DFT results

When the reaction [C5H7O2]* + Ru(chd)(CO)3 → [C5H7O2]Ru(chd)(CO)2* + CO (Ru(chd)(CO)3 = tricarbonyl(1,3-cyclohexadiene)ruthenium) at a full inhibitor layer of acetylacetone (enol) (bound by Hacac → C5H7O2* + ½ H2; 2.5 per nm²), less one molecule per cell, on bare Ru(0001) (1.57 nm² cell) is calculated with rev-vdW-DF2//r2SCAN+rVV10 (remark: not checked against measurements; an unconfirmed saddle), the ΔE‡ relative to the separated reactants is -0.08 eV and the activation barrier from the adsorbed state is 2.53 eV.

When the reaction [C4H9O3P]H* + MoO2Cl2 → [C4H9O3P]MoO2Cl* + HCl at a full inhibitor layer of butylphosphonic acid (bound by BuPO3H2 + OH* → PC4H10O3* + H2O; 4.7 per nm²) on a-Ta2O5 with a surface OH coverage of 4.7 per nm² (A = 1.27 nm² per cell) is calculated with ωB97M-V//r2SCAN+rVV10 (remark: not checked against measurements; one patch of a glass that a learned potential made; the slab has a lower form), the ΔE‡ relative to the separated reactants is 0.24 eV, the activation barrier from the adsorbed state is 0.78 eV, the reaction energy from the separated reactants to the adsorbed products is 0.18 eV and the net reaction energy with reactants and products at infinite separation is -0.08 eV.

When the reaction [C5H7O2]* + Ru(tmm)(CO)3 → [C5H7O2]Ru(tmm)(CO)2* + CO (Ru(tmm)(CO)3 = tricarbonyl(trimethylenemethane)ruthenium) at a full inhibitor layer of acetylacetone (enol) (bound by Hacac + OH* → C5H7O2* + H2O; 2.0 per nm²), less one molecule per cell, on a-TiO2 with a surface OH coverage of 4.1 per nm² (A = 1.46 nm² per cell) is calculated with ωB97M-V//r2SCAN+rVV10 (remark: not checked against measurements; an unconfirmed saddle; one patch of a glass that a learned potential made), the ΔE‡ relative to the separated reactants is 1.07 eV and the activation barrier from the adsorbed state is 1.92 eV.

We ran ωB97M-V//r2SCAN+rVV10 on the reaction O-H* + HfCp(OMe)3 → O-Hf(OMe)3* + CpH (HfCp(OMe)3 = (cyclopentadienyl)trimethoxohafnium) at a full inhibitor layer of bis(dimethylamino)dimethylsilane (bound by SiMe2(NMe2)2 + H* → SiC4H12N* + C2H7N; 1.7 per nm²), less one molecule per cell, on a-HfO2 with a surface OH coverage of 6.7 per nm² (A = 1.19 nm² per cell) (remark: not checked against measurements; a higher saddle may lie on the way; one patch of a glass that a learned potential made) and found that its ΔE‡ relative to the separated reactants is -0.68 eV, its activation barrier from the adsorbed state is 1.54 eV and its increase in TS energy caused by the inhibitor, relative to the uninhibited surface, each at its best site is 0.83 eV.

We ran rev-vdW-DF2 on r2SCAN+rVV10 geometries on the reaction Si-H + H2O → Si-OH + H2 of one molecule with one Si-H bond in Si40C44H60 model of a-SiC:H at 42 at% H (average of 3 typical bonds) (remark: barely checked against measurements; the glass is a bond-switching model; probably about 0.2 eV too low, to judge by coupled cluster on molecules) and found that its relative TS energy ΔETS (w.r.t. the gas-phase reactant and guest-free glass) is 2.04 eV and its transition-state energy above the molecule's lowest state beside the bond is 2.24 eV.

When the reaction O-H* + Ru(tmm)(CO)3 → O-Ru(CO)3(tmm·H)* (Ru(tmm)(CO)3 = tricarbonyl(trimethylenemethane)ruthenium) at a full inhibitor layer of acetic acid (bound by AcOH + OH* → C2H3O2* + H2O; 5.4 per nm²) on amorphous Al2O3 with 7.2 OH per nm² (1.11 nm² cell) is calculated with rev-vdW-DF2//r2SCAN+rVV10 (remark: not checked against measurements; a surface atom is drawn up, over an unknown barrier; from a constrained structure, not a true saddle; one patch of a glass that a learned potential made; the reference layer relaxed to a lower form; the slab has a lower form), the ΔE‡ relative to the separated reactants is 3.57 eV, the activation barrier from the adsorbed state is 4.00 eV and the increase in TS energy caused by the inhibitor, relative to the uninhibited surface, each at its best site is 2.88 eV.

When the reaction O-H* + HfCp2Me2 → O-Hf(C5H5)2Me* + CH4 (HfCp2Me2 = bis(cyclopentadienyl)dimethylhafnium) at a full inhibitor layer of (dimethylamino)trimethylsilane (bound by SiMe3(NMe2) + H* → SiC3H9* + C2H7N; 2.8 per nm²), less one molecule per cell, on a-SiO2 with a surface OH coverage of 4.1 per nm² (A = 1.45 nm² per cell) is calculated with ωB97M-V//r2SCAN+rVV10 (remark: not checked against measurements; one patch of a glass that a learned potential made; the slab has a lower form), the ΔE‡ relative to the separated reactants is 0.23 eV, the activation barrier from the adsorbed state is 1.11 eV, the increase in TS energy caused by the inhibitor, relative to the uninhibited surface, each at its best site is 0.88 eV, the reaction energy from the separated reactants to the adsorbed products is -1.84 eV and the net reaction energy with reactants and products at infinite separation is -1.78 eV.

We ran rev-vdW-DF2 on r2SCAN+rVV10 geometries on the reaction Si-O + HF → Si-F + H-O of one molecule with one Si-O bond in Si27C18O45H54 model of porous organosilicate glass (SiCOH) with two methyls for every three silicon atoms (attack at the Si of one SiO3C1 unit, 1.63 Å bond taken as typical, leaving O shared by 2 Si with a bridging angle of 133°) (remark: barely checked against measurements; the glass is a bond-switching model; probably about 0.2 eV too low, to judge by coupled cluster on molecules) and found that its relative TS energy ΔETS (w.r.t. the gas-phase reactant and guest-free glass) is 0.91 eV and its transition-state energy above the molecule's lowest state beside the bond is 1.32 eV.

We ran rev-vdW-DF2//r2SCAN+rVV10 on the reaction Ru(EtCp)2 → C14H17Ru* + H* (by C-H scission; Ru(EtCp)2 = bis(ethylcyclopentadienyl)ruthenium) at a full inhibitor layer of 3-hexyne (bound by hexyne → C6H9* + ½ H2; 3.3 per nm²) on clean Mo(110) (A = 1.54 nm² per cell) (remark: not checked against measurements; an unconfirmed saddle; the inhibitors move aside, over an unknown barrier) and found that its ΔE‡ relative to the separated reactants is 1.48 eV, its activation barrier from the adsorbed state is 2.18 eV and its increase in TS energy caused by the inhibitor, relative to the uninhibited surface, each at its best site is 4.18 eV.

When the reaction Si-O + H2O → Si-OH + H-O of one molecule with one Si-O bond in amorphous Si42C10O64 cell representing H-free SiOC with 9 at.% C (attack at the Si of one SiO3C1 unit, 1.63 Å bond taken as typical, leaving O shared by 2 Si with a bridging angle of 139°) is calculated with PBE0-D3(BJ) on r2SCAN+rVV10 geometries (remark: barely checked against measurements; the glass is a bond-switching model; other bonds change too; probably about 0.2 eV too low, to judge by coupled cluster on molecules; the highest of 3 saddles), the relative TS energy ΔETS (w.r.t. the gas-phase reactant and guest-free glass) is 2.04 eV.

We ran rev-vdW-DF2 on r2SCAN+rVV10 geometries on the reaction Al-O + H2O → Al-OH + H-O of one molecule with one Al-O bond in Al3O3N in non-crystalline form (average of 2 typical bonds) (remark: barely checked against measurements; a learned potential made the glass; probably about 0.2 eV too low, to judge by coupled cluster on molecules; the search is unsure in glasses with a metal; many such bonds gave no path; the molecule may have easier ways to react; at some sites the attacked bond doesn't fully break; at some sites it includes a lasting rearrangement of the glass) and found that its relative TS energy ΔETS (w.r.t. the gas-phase reactant and guest-free glass) is 1.73 eV.

When the reaction Ru(EtCp)(NC4H4) → C11H12NRu* + H* (by C-H scission; Ru(EtCp)(NC4H4) = (ethylcyclopentadienyl)(pyrrolyl)ruthenium) on clean Cu(111) (A = 0.88 nm² per cell) is calculated with rev-vdW-DF2//r2SCAN+rVV10 (remark: r2SCAN+rVV10 missed its lab check on barriers; crowded by its periodic images), the ΔE‡ relative to the separated reactants is 0.52 eV.